Computed values

a free-standing (110) film of 3 cation layers cut from α-PbO2-type (Pbcn) GeO2, indexed on a 4.3 × 5.3 × 4.8 Å cell, bare
functional: r2SCAN+rVV10
remark: not checked against measurements; the k-mesh can miss a band edge
bulk-referenced electron affinity (average of the two surfaces): 5.50 eV

loss of Cl⁻ from MoSCl on gas-phase electron attachment to leave neutral MoS
functional: PBE0-D3(BJ)//ωB97X-D3(BJ)
remark: not checked against measurements
thermochemical onset at 0 K: 0.85 eV

amorphous indium gallium zinc oxide with an atomic ratio of In:Ga:Zn = 1:2:1, O atom (bonded to 3 Ga; to 3 Ga and 1 Zn without the defect; 3.97 Å from the defect) at interstitial H (charge +1; as a hydroxyl; nearest metals Zn at 2.3 Å, Ga at 2.5 Å, In at 2.7 Å, Zn at 2.8 Å and Ga at 3.0 Å)
functional: HSE06 on r2SCAN geometries
remark: such values missed their lab check; a learned potential made the glass; includes a lasting rearrangement of the glass
NQCC C_Q for ¹⁷O: 6.15 MHz

orthorhombic PdBi (space group Cmc21, no. 36), r2SCAN structure, axes b < a < c
functional: HSE06 + Boltzmann transport with a constant relaxation time
remark: the same calculation in r2SCAN missed its lab check on Hall coefficients for a constant mean free path
ordinary low-field Hall coefficient RH for B ∥ a at 295 K (negative for electrons): 0.733 ×10⁻¹⁰ m³/C
ordinary low-field Hall coefficient RH for B ∥ b at 295 K (negative for electrons): 1.19 ×10⁻¹⁰ m³/C
295 K low-field ordinary Hall coefficient (B along c, electrons negative, holes positive): 2.70 ×10⁻¹⁰ m³/C
directionally averaged low-field Hall coefficient R0 at T = 295 K: 1.54 ×10⁻¹⁰ m³/C

clean TiN(100), reaction [C5H4N]* + Ru(EtCp)2 → EtCp* + [C5H4N]Ru(EtCp)* (Ru(EtCp)2 = bis(ethylcyclopentadienyl)ruthenium) at a full inhibitor layer of pyridine (bound by pyridine → C5H4N* + ½ H2; 4.5 per nm²), 1.78 nm² cell
functional: rev-vdW-DF2//r2SCAN+rVV10
remark: not checked against measurements; from a constrained structure, not a true saddle
transition-state energy relative to the separated reactants: 8.01 eV
energy barrier with respect to the adsorbed state: 8.61 eV

SiHCl3 on Si(100)(2×1) with a single OH and a single H on each dimer, the OH groups aligned on one side of the row, coverage 0.85 per nm², reacted: split into SiOH2Cl2 (with OH from the surface, unbound) and Cl (on Si), 1 Si-Cl bond opened
functional: r2SCAN+rVV10
remark: not checked against measurements; other products may be lower
reactive adsorption energy E_ads vs. gas-phase adsorbate (more negative = stronger binding): -0.86 eV

loss of Cl⁻ from SF5Cl on gas-phase electron attachment to leave neutral SF5
functional: CCSD(T)//ωB97X-D3(BJ)
remark: not checked against measurements
thermochemical onset at 0 K: -1.00 eV

Al–Si co-doped polar o-phase HfO2 (Pca2_1) with Al on 6.25% and Si on 3.12% of cation sites, compensated by vacancies on 1.56% of O sites, stress-free, one quasi-random Hf29Al2SiO63 cell, single domain, axis 1 the long one and 3 along the polarization as counted from fluorite
functional: r2SCAN+rVV10
electronic (clamped-ion) part of the piezoelectric coefficient e33: 0.49 C/m²
internal-relaxation part of the piezoelectric stress coefficient e33: -2.15 C/m²
clamped-ion elastic constant C33: 470 GPa

SiH2 + F channel of gas-phase SiH2F dissociation
functional: r2SCAN-D4//ωB97X-D3(BJ)
remark: not checked against measurements
bond dissociation energy D_0: 5.67 eV

zinc-blende BP (space group F-43m), Sn on B's site, charge +1, no free-carrier scattering, 1e20 defects/cm³
functional: PBEsol (partly with r2SCAN force constants) + T-matrix and Boltzmann transport
remark: the same calculation in r2SCAN missed its lab check on dopants that give free carriers; from a small supercell, whose images affect the defect strongly
average inverse relaxation time for phonon-defect scattering at 1.5 THz: 0.71 ns⁻¹
average inverse relaxation time for phonon-defect scattering at 2 THz: 3.3 ns⁻¹
average inverse relaxation time for phonon-defect scattering at 3 THz: 130 ns⁻¹
average inverse relaxation time for phonon-defect scattering at 4 THz: 250 ns⁻¹
average inverse relaxation time for phonon-defect scattering at 6 THz: 60 ns⁻¹
average inverse relaxation time for phonon-defect scattering at 8 THz: 100 ns⁻¹

cubic cobalt aluminide (CoAl) (space group Pm-3m, no. 221), Co randomly substituted for Al, 11.8 per 100 lattice sites, or 24% of the Al sites, begun with parallel moments
functional: DFT (PBEsol)
root mean square deviation (RMSD) of atomic positions from the lattice sites: 0.04 angstrom
largest principal strain against the perfect crystal at equal volume (in any cell, uncertain by up to 2 points): 0.3 %

adsorbed CH3NHCH2CH on Ni(111)
functional: optB88-vdW//rev-vdW-DF2
remark: the same calculation in rev-vdW-DF2 missed its lab check
formation energy taking CH4(g), NH3(g) and H2(g) as reference states: 2.22 eV

cyclo[CH(O)CHCHCHCH]* → CHCHCHCH(CH)O* on Mo(111)
functional: r2SCAN+rVV10//rev-vdW-DF2
remark: the same calculation in rev-vdW-DF2 missed its lab check
reaction barrier measured from the adsorbed reactant: 0.91 eV

clean Ru(0001) surface, C atom (bonded to 2 H and 2 C; one of 2 alike) of intact adsorbed BuNH2, coverage 0.99 per nm²
functional: r2SCAN ΔSCF on r2SCAN+rVV10 geometries
remark: its lab check passed, but had no case like this
carbon 1s electron binding energy below the Fermi level after calibration against a single experimental peak: 284.82 eV

amorphous Si44N62H26 (a model of SiN:H at 20 at.% H concentration), reaction Si-N + H2 → Si-H + H-N of one molecule with one Si-N bond, at one 1.71 Å bond picked as typical, with the attacked Si bonded to 4 N, and the leaving N to 3 Si at angles of 117° and 126° to the bond
functional: r2SCAN on r2SCAN+rVV10 geometries
remark: not checked against measurements; the glass is a bond-switching model
pre-reactive complex energy relative to the separated reactants (free molecule and empty glass): 0.20 eV

lithium- and indium-codoped wurtzite ZnO, with 4.17% and 4.17% of cation sites occupied, respectively, stress-free, one quasi-random Zn44Li2In2O48 cell, uniform polarization reversal through the layered hexagonal structure
functional: r2SCAN meta-GGA
remark: the same calculation in r2SCAN+rVV10 missed its lab check; real films switch at far lower fields
Ec,int from the path's maximum slope, forward direction: 15.8 MV/cm
homogeneous-switching coercive field from the path's steepest slope, backward: 15.4 MV/cm

oxygen interstitial in melt-quenched amorphous InGaZnO4 (3 K/ps), at a site where it rests at charge 0 as a peroxide ion, with O bonded to Ga at 2.04 Å, Zn at 2.13 Å, In at 2.27 Å, and O bonded to In at 2.16 Å, In at 2.20 Å, Fermi level at the conduction band minimum, against ½O2
functional: HSE06 hybrid DFT
remark: a learned potential made the glass; not checked against measurements, and a related check on crystals missed; one site in one model; includes a lasting rearrangement of the glass
E_f (q = 0): 0.63 eV

cubic gallium antimonide (GaSb) (space group F-43m, no. 216), antiphase boundary with (110) as its boundary plane
functional: LDA on r2SCAN geometries
remark: not checked against measurements
fault energy per unit area: 177 mJ/m²

hydroxylated monoclinic ZrO2(-111), with 4.5 bridging OH per nm², reaction OH* + Hacac → acac* + H2O (Hacac = acetylacetone (enol)), 1.33 nm² cell
functional: rev-vdW-DF2//r2SCAN+rVV10
remark: not checked against measurements
ΔE_rxn (separated reactants → adsorbed products): -1.23 eV
reaction energy from the separated reactants to the separated products: -0.24 eV
energy of the separated products relative to the separated reactants, with surface annealing: -0.38 eV
energy required to desorb the gaseous product: 0.98 eV

gaseous SiPhF3, name: trifluoro(phenyl)silane
functional: ωB97M-V//ωB97X-D3(BJ)
energy of the optimised cation relative to the vertically ionised molecule: -0.23 eV

the gas-phase reaction AuCl(PF3) → AuCl + PF3
functional: a collision-limit estimate on ωB97M-V//PBE0-D3(BJ)
remark: not checked against measurements
log10 of the upper-bound first-order rate constant (s⁻¹) in the high-pressure limit at 200 °C: -4.8
log10 of the upper-bound first-order rate constant (s⁻¹) in the high-pressure limit at 300 °C: -0.8
log10 of the upper-bound first-order rate constant (s⁻¹) in the high-pressure limit at 400 °C: 2.0

gas-phase ion-pair formation e⁻ + ZrCl3(SMe) → ZrCl2(SMe)⁺ + Cl⁻ + e⁻
functional: B2GP-PLYP-D3(BJ)//ωB97X-D3(BJ)
remark: not checked against measurements
thermochemical onset at 0 K: 8.71 eV

adsorbate-free anatase TiO2(101), reaction Ti* + NbF5(g) → [1 Nb in Ti's place, with 1 F adsorbed]* + TiF4(g) at a top Ti atom (originally bonded to 5 O), 1.55 nm² cell
functional: ωB97M-V//r2SCAN+rVV10
remark: not checked against measurements
conversion reaction energy: -0.83 eV

gas-phase formation of Ni(CH2CHCH2)Cl and SiH2ClCH2CHCH2 from Ni(CH2CHCH2)2 and SiH2Cl2 via ligand exchange
functional: transition-state theory with Eckart tunneling on r2SCAN-D4//ωB97X-D3(BJ)
remark: not checked against measurements
log10 k at 100 °C (high-pressure limit, k in cm³ molecule⁻¹ s⁻¹): -22.7
log10 k at 200 °C (high-pressure limit, k in cm³ molecule⁻¹ s⁻¹): -21.1
log10 k at 300 °C (high-pressure limit, k in cm³ molecule⁻¹ s⁻¹): -20.1
log10 k at 400 °C (high-pressure limit, k in cm³ molecule⁻¹ s⁻¹): -19.3

gaseous GeMe2F2, name: difluorodimethylgermane
functional: ωB97M-V//ωB97X-D3(BJ)
remark: not checked against measurements; the ion is at best metastable
first VDE of the corresponding monoanion: 2.10 eV

CH3C(C)CH2* → CH2C(C)CH2* + H* on the Mo/N-terminated β-Mo2N(001) surface
functional: RPBE//rev-vdW-DF2
reaction barrier measured from the adsorbed reactant: 0.47 eV

the reaction Si2H6* → 2 SiH3* on Ni/Si-terminated NiSi(111) precovered with 2.6 Si per nm², 1.16 nm² cell
functional: rev-vdW-DF2
remark: not checked against measurements
reaction energy E_rxn, non-interacting separate adsorbates: -0.98 eV

a-InGaO (In:Ga = 1:1), O atom (bonded to 3 In and 1 Ga; 3.24 Å from the defect) at an O vacancy holding one H (charge -1; as H on metal; the missing O was bonded to 3 In; nearest metals In at 1.7 Å, In at 1.9 Å, In at 2.4 Å, Ga at 3.4 Å and In at 3.4 Å)
functional: r2SCAN meta-GGA
remark: such values missed their lab check; a learned potential made the glass; metals trap two of the electrons, and in HSE06 such forms are almost never as stable as charge +1
NQCC C_Q for ¹⁷O: 1.23 MHz
EFG asymmetry parameter η: 0.59

the gas-phase reaction SnBr → Sn + Br
functional: PBE0-D3(BJ)
remark: spin-orbit coupling is treated only roughly
BDE at 298 K: 316.1 kJ/mol
reaction entropy at 298 K and 1 bar: 79 J/(mol K)

isolated neutral Cd–Tl atom pair, lowest electronic state found, classical scattering by the repulsive part of the potential, by centre-of-mass energy
functional: scalar-relativistic r2SCAN
remark: not checked against measurements
momentum-transfer cross section at 100 eV: 5.87 Å²
momentum-transfer cross section at 300 eV: 3.85 Å²
momentum-transfer cross section at 1000 eV: 2.21 Å²
momentum-transfer cross section at 3000 eV: 1.24 Å²

gas-phase reaction [Au(triaz)]2 → 2 Au(triaz), triaz: 1,3-diisopropyltriazenido
functional: a collision-limit estimate on PBE0-D3(BJ)
remark: not checked against measurements
log10 of the upper-bound first-order rate constant (s⁻¹) in the high-pressure limit at 200 °C: -26.4
log10 of the upper-bound first-order rate constant (s⁻¹) in the high-pressure limit at 300 °C: -18.0
log10 of the upper-bound first-order rate constant (s⁻¹) in the high-pressure limit at 400 °C: -12.1

polar orthorhombic (Pca21) Hf0.5Zr0.5O2 with Sr on 3.12% of the cation sites and compensating vacancies on 1.56% of the O sites, (001) film at +1% biaxial strain, one quasi-random Zr16Hf15SrO63 cell
functional: DFT-LDA
remark: not checked against measurements
tr(ε^S)/3 (static, relative): 23.9
static dielectric constant normal to the film at fixed strain: 24.7
mean optical dielectric constant: 5.27
ε11^S (static, a = long axis): 21.1
low-frequency dielectric constant along [010], clamped cell: 26.0
static dielectric tensor component ε33 at fixed strain, with 3 along the polar axis c: 24.7